Calculated properties

an intermediate of the gas-phase oxidative addition Mo(CO)5 + HI → MoHI(CO)5, singlet, with both the old and the new bonds
functional: PBE0-D3(BJ)//ωB97X-D3(BJ)
remark: not checked against measurements
H(298 K) − ΣH(free reactants, 298 K): -67.3 kJ/mol

product complex of the gas-phase silylation Mo(CH2CHCH2)Cp(CO)2 + SiH4 → Mo(CH2CHCH2)(SiH3)(CO)2 + CpH, spin-zero state
functional: PBE0-D3(BJ)//ωB97X-D3(BJ)
remark: not checked against measurements
H(298 K) − ΣH(free reactants, 298 K): 82.2 kJ/mol

intermediate formed when SiH4 oxidatively adds to RhCl(PF3) in the gas phase to afford RhH(SiH3)Cl(PF3), S = 1, with both the original and the newly formed bonds
functional: PW6B95-D3(BJ)//ωB97X-D3(BJ)
remark: not checked against measurements
H(298 K) − ΣH(free reactants, 298 K): -62.6 kJ/mol

reactant complex of the gas-phase reaction Si(CH3)3(NHSi(CH3)3) + cyclo[OSiH2OSiH2] → Si(CH3)3(NHSiH2OSiH2OSi(CH3)3), singlet; second reactant: a molecular model of a siloxane ring of two Si; surface modeled: silica
functional: ωB97M-V//ωB97X-D3(BJ)
remark: not checked against measurements
H(298 K) − ΣH(free reactants, 298 K): -23.0 kJ/mol

reactant complex of the gas-phase abstraction Ru(PhEt)(chd) + CH3 → Ru(cyclo[C(CHCH3)CHCHCHCHCH])(chd) + CH4, doublet; PhEt: ethylbenzene, chd: 1,3-cyclohexadiene
functional: PW6B95-D3(BJ)//ωB97X-D3(BJ)
remark: not checked against measurements
H(298 K) − ΣH(free reactants, 298 K): -5.3 kJ/mol

entrance-channel complex of the gas-phase HfI4 + Si(OCH3)(OSiH3)3 → Hf(OSi(OSiH3)3)I3 + CH3I reaction, singlet; second reactant: a molecular model of a methoxy group; surface modeled: silica
functional: r²SCAN-D4//ωB97X-D3(BJ)
remark: not checked against measurements
H(298 K) − ΣH(free reactants, 298 K): -71.1 kJ/mol

reactant complex (RC) for PtCl2(CO)2 + (CH3)3CNH2 → Pt((CH3)3CNH)Cl(CO)2 + HCl (protolysis, gas phase), spin-zero state
functional: ωB97M-V//ωB97X-D3(BJ)
remark: not checked against measurements
H(298 K) − ΣH(free reactants, 298 K): -32.1 kJ/mol

intermediate of the gas-phase ligand exchange Ni(CH2CHCH2)Cp + Al(CH3)3 → Ni(CH2CHCH2)(CH3) + Al(CH3)2Cp, on the singlet surface, new bonds made with the old ones still present
functional: PW6B95-D3(BJ)//ωB97X-D3(BJ)
remark: not checked against measurements
H(298 K) − ΣH(free reactants, 298 K): -17.4 kJ/mol